Computed values

- an O vacancy with added S near the interface of amorphous Al2O3 on amorphous InGaZnO4, 6.4 Å into the amorphous InGaZnO4 from interface 1: r2SCAN meta-GGA (remark: one site in one model; the defect moves or rebonds away from this site; a lower structure may be missing; its depth differs with its charge; not checked against measurements) binding energy of S relative to a free S atom (positive if bound), charge state +2 before and after binding 1.65 eV, dissociation energy for release of a free S atom, E$_{F}$ = E$_{VBM}$ of a-InGaZnO$_{4}$ 1.65 eV, binding energy of S relative to a free S atom (positive if bound), Fermi level at midgap of amorphous InGaZnO$_{4}$ 1.65 eV
- single gas-phase pair of neutral S and Hg atoms, lowest-energy spin-unrestricted solution found: scalar-relativistic CCSD(T) (remark: unlike r2SCAN's) number of excess majority-spin electrons at a distance of 2.4 Å 0.00
- diamond-cubic germanium (space group Fd-3m), interstitial H paired with interstitial O, at the measured lattice, charge +1, atom: Ge with 1 O at 1.91 Å and 3 Ge at 2.42 to 2.44 Å, 1.9 Å from the defect: r2SCAN meta-GGA ground-state Bader charge of Ge 0.41 e, Δq$_{Bader}$(Ge) relative to the pristine bulk 0.41 e
- beta-silicon nitride, Si-site Fe, q = -1, S = 5/2, without phonon–carrier scattering, n$_{def}$ = 1×10²⁰ cm⁻³: r²SCAN + T-matrix and Boltzmann transport (remark: this method missed its lab check on dopants that give free carriers; the defect's scattering is probably a little low; leaves out scattering by the defect's spin or reorientation; this method makes the pure crystal's conductivity far too high) mean phonon-defect scattering rate τ⁻¹ at 2 THz from the force-constant perturbation V$_{K}$ alone 0.42 ns⁻¹, mean phonon-defect scattering rate τ⁻¹ at 3 THz from the force-constant perturbation V$_{K}$ alone 5.2 ns⁻¹, mean phonon-defect scattering rate τ⁻¹ at 4 THz from the force-constant perturbation V$_{K}$ alone 8.5 ns⁻¹, mean phonon-defect scattering rate τ⁻¹ at 6 THz from the force-constant perturbation V$_{K}$ alone 70 ns⁻¹, mean phonon-defect scattering rate τ⁻¹ at 8 THz from the force-constant perturbation V$_{K}$ alone 130 ns⁻¹, mean phonon-defect scattering rate τ⁻¹ at 12 THz from the force-constant perturbation V$_{K}$ alone 99 ns⁻¹
- the reaction Ru(PhEt)(chd)* + O* → Ru(chd)* + cyclo[C(CH2CH3)(O)CHCHCHCHCH]* on Ru(0001) precovered with 7.5 O per nm², 1.59 nm² cell, PhEt: ethylbenzene, chd: 1,3-cyclohexadiene: rev-vdW-DF2 (remark: this method missed its lab check on clean surfaces' barriers; only an estimate, as no saddle converged) activation barrier with respect to the separately adsorbed reactants 2.13 eV
- second transition state in the aqueous cleavage of the Si-C bond of SiF3-CH3 (a cluster model of a low-k organosilicate) by HF2⁻, 3 further explicit waters, etchant at 1 mol/L, associative path; at this point: Si-F forms and H transfer: B3LYP-D4/C-PCM distance between the central Si and the leaving C 1.880 Å, abs(ν$_{imag}$) 221 1/cm, forming Si–F bond distance 2.225 Å, angle between the incoming and leaving groups at the reaction center 179 deg
- non-crystalline In–Ga–Zn oxide with [In]:[Ga]:[Zn] = 1:3:2, Zn atom (bonded to 4 O at 1.94 to 2.06 Å), non-defective cell, melt-quench realization 7: HSE06 on r²SCAN geometries (remark: such values missed their lab check; a learned potential made the glass) electric quadrupole interaction constant C_Q(⁶⁷Zn) 22.3 MHz
- gaseous AuCl(CNMe), name: chloro(methyl isocyanide)gold: r²SCAN-D4//ωB97X-D3(BJ) (remark: not checked against measurements) VIE 9.22 eV, AIE 9.21 eV, adiabatic electron affinity 0.73 eV, negative-ion vertical detachment energy 2.03 eV
- amorphous InGaZnO$_{4}$ generated with a cooling rate of 3 K/ps, Zn atom (bonded to 4 O; 2.57 Å from the defect) at interstitial H (charge -1; as a hydroxyl; nearest metals Zn at 2.3 Å, Zn at 2.6 Å, Zn at 2.6 Å, In at 2.7 Å and Zn at 2.9 Å): r2SCAN meta-GGA (remark: not checked against measurements; a learned potential made the glass; metals trap two of the electrons, and in HSE06 such forms are almost never as stable as charge +1; includes a lasting rearrangement of the glass; without the cell's charged background, about 0.2 eV higher per unit of positive charge; with the core hole its sign may differ) ΔE$_{B}$(Zn 1s, initial state) with respect to the pristine-film Zn average 0.07 eV, initial-state Zn 1s core-level binding energy shift relative to the same atom in the defect-free structure 0.27 eV
- interstitial O in amorphous In-Ga-Zn oxide (In:Ga:Zn = 1:1:2), charge -2, as an oxide ion, with O bonded to Ga at 1.88 Å, Zn at 1.90 Å, Zn at 1.92 Å: r2SCAN meta-GGA (remark: a learned potential made the glass) highest harmonic vibrational frequency of the defect atoms (host fixed) 671 1/cm, Bader partial charge on that oxygen -1.28 e
- the reaction CHNH* → CH* + NH* on Si-terminated MnP-type RhSi(011) (axes b < a < c): rev-vdW-DF2 (remark: not checked against measurements) reaction energy relative to isolated adsorbed species, without coadsorbate interactions 1.34 eV
- wurtzite BeO (space group P63mc), C on O's site: DD-RSH-CAM (remark: this charge state isn't settled) shortest C–Be bond length, q = +1 1.92 Å, carbon displacement from the lattice site in the +1 charge state 0.02 Å, shortest C–Be bond length, q = 0 1.74 Å, carbon displacement from the lattice site in the 0 charge state 0.07 Å, shortest C–Be bond length, q = -1 1.69 Å, carbon displacement from the lattice site in the -1 charge state 0.10 Å
- Mo (space group Im-3m), free-standing 1.1 nm thick (100) film, 7 atomic layers, with 10.1 N atoms/nm² adsorbed in an ordered layer on the top face: RPBE on rescaled r²SCAN geometries DOS(E$_{F}$) normalised by the number of atoms in the conductor 0.912 states/(eV atom)
- gaseous RuOI2⁺, doublet, cation of: diiodooxoruthenium: r²SCAN-D4//ωB97X-D3(BJ) electronic energy of the quartet relative to the doublet 0.17 eV
- W(OH)5(H2O)⁻ (aq), distorted octahedral, triplet: ωB97M-V/SMD//B3LYP-D4 with no outer waters HOMO energy -6.471 eV, LUMO energy (may be a diffuse state) 0.752 eV, implicit-solvent free energy of solvation -354.8 kJ/mol, electric dipole moment with respect to the center of mass 8.77 D
- decomposition of surface-bound SiHCl$_{3}$ to SiCl$_{3}$* and H* on Ru/Si-terminated CsCl-type RuSi (110): harmonic transition-state theory on rev-vdW-DF2 (remark: this method missed its lab check on barriers; the path may rise further; it probably has a faster way to split; only an estimate, as no saddle converged) log10 of the forward rate coefficient in s⁻¹ at 200 °C 11.9, log10 of the forward rate coefficient in s⁻¹ at 300 °C 11.9, log10 of the forward rate coefficient in s⁻¹ at 400 °C 12.0, log10 of the reverse rate constant in s⁻¹ at 300 °C, per site at unit coverages 0.6, log10 of the reaction probability per incident gas molecule at 300 °C -1.1